## MgZrN2 (space group I41/amd)
r²SCAN results
theoretical density: 5.21 g/cm^3
energy above the convex hull of competing phases: -112 meV atom⁻¹
cohesive energy: 5.85 eV per atom

## HgCo2O4 (space group Fd-3m, cubic)
r2SCAN+U results
theoretical density: 8.50 g/cm^3
energy above the convex hull of competing phases: 54 meV atom⁻¹